Q: What does r2SCAN give for Ti3Rh2 (P4/mmm)?
A: The NN Ti–Rh separation is 2.65 Å and the Ti–Ti nearest-neighbor distance is 2.79 Å.

Task: estimate the r2SCAN+rVV10 result for Tl4GeS4 (Cc).
Answer: NN Ge–S separation 2.21 Å and NN Tl–S separation 2.93 Å

Q: What does r2SCAN give for Zr2Ni2In (Cmmm)?
A: The Ni–Ni nearest-neighbor distance is 2.46 Å, the NN Ni–In separation is 2.64 Å and the NN Zr–Ni separation is 2.66 Å.

Task: estimate the r2SCAN+rVV10 result for C4H12N4O7Zn (P-1).
Answer: NN N–H separation 1.02 Å, NN C–H separation 1.09 Å, NN O–N separation 1.23 Å, NN C–O separation 1.42 Å and NN Zn–N separation 2.00 Å

Q: What does r2SCAN give for UMnAsN (P4/nmm)?
A: The NN U–N separation is 2.27 Å and the NN Mn–As separation is 2.51 Å.

Task: estimate the r2SCAN result for Mg9In2Al (P4/mmm).
Answer: NN Mg–Al separation 3.08 Å, Mg–Mg nearest-neighbor distance 3.08 Å and NN Mg–In separation 3.13 Å

Task: estimate the r2SCAN result for CuGaGe13Si17 (Pm).
Answer: NN Cu–Si separation 2.29 Å, Si–Si nearest-neighbor distance 2.35 Å, NN Ge–Si separation 2.38 Å and NN Cu–Ga separation 2.43 Å

Task: estimate the r2SCAN result for Ba3CaBi2O9 (P-3m1).
Answer: NN Bi–O separation 2.04 Å, NN Ca–O separation 2.24 Å and NN Ba–O separation 2.99 Å

Q: What does r2SCAN+rVV10 give for BaAg2ScSe4 (I222)?
A: The NN Ag–Se separation is 2.56 Å, the NN Sc–Se separation is 2.57 Å and the NN Ba–Se separation is 3.31 Å.

Task: estimate the r2SCAN+rVV10 result for Na2AuInCl6 (P1).
Answer: NN Au–Cl separation 2.29 Å, NN In–Cl separation 2.47 Å and NN Na–Cl separation 2.72 Å

Q: What does r2SCAN+U give for BaPuTi2O6 (P4/mmm)?
A: The NN Ti–O separation is 1.93 Å, the NN Pu–O separation is 2.69 Å and the NN Ba–O separation is 2.81 Å.

Q: What does r2SCAN give for Ag5Au4Sn (P-1)?
A: The NN Ag–Au separation is 2.89 Å, the Ag–Ag nearest-neighbor distance is 2.91 Å and the NN Au–Sn separation is 2.91 Å.

Q: What does r2SCAN+rVV10 give for K3Tl2AgBr6 (C2/m)?
A: The NN Ag–Br separation is 2.95 Å, the NN K–Br separation is 3.18 Å and the NN Tl–Br separation is 3.26 Å.

Q: What does r2SCAN give for Pt3Ge4 (C2/m)?
A: The NN Pt–Ge separation is 2.45 Å.

Q: What does r2SCAN give for BaRhIr2Ga4 (R-3m)?
A: The NN Rh–Ga separation is 2.54 Å, the NN Ir–Ga separation is 2.57 Å and the NN Ba–Ga separation is 3.34 Å.

Q: What does r2SCAN give for BaAg2Ge2 (I4/mmm)?
A: The Ge–Ge nearest-neighbor distance is 2.51 Å, the NN Ag–Ge separation is 2.72 Å and the NN Ba–Ge separation is 3.51 Å.

Q: What does r2SCAN give for PaTiO4 (P2/c)?
A: The NN Ti–O separation is 1.94 Å and the NN Pa–O separation is 2.24 Å.

Q: What does r2SCAN give for ZrTi6Mo2 (P-3m1)?
A: The NN Ti–Mo separation is 2.53 Å, the Ti–Ti nearest-neighbor distance is 2.69 Å and the NN Zr–Ti separation is 2.91 Å.

Task: estimate the r2SCAN result for RbCu4P2 (R-3m).
Answer: NN Cu–P separation 2.30 Å and NN Rb–P separation 3.48 Å

Q: What does r2SCAN give for NbAu (Cmme)?
A: The Au–Au nearest-neighbor distance is 2.83 Å and the Nb–Nb nearest-neighbor distance is 2.83 Å.

Q: What does r2SCAN+U give for Cu2ScCrO4 (P-3m1)?
A: The NN Cu–O separation is 1.83 Å, the NN Cr–O separation is 2.03 Å and the NN Sc–O separation is 2.08 Å.

Task: estimate the r2SCAN+rVV10 result for Ca3MgBr6Cl2 (C2/m).
Answer: NN Mg–Br separation 2.66 Å and NN Ca–Cl separation 2.75 Å

Q: What does r2SCAN give for PtSc6S4 (Cmcm)?
A: The NN Sc–S separation is 2.55 Å and the NN Pt–Sc separation is 2.69 Å.

Task: estimate the r2SCAN+U result for CsNpPuO6 (C2/m).
Answer: NN Np–O separation 1.96 Å, NN Pu–O separation 2.08 Å and NN Cs–O separation 3.35 Å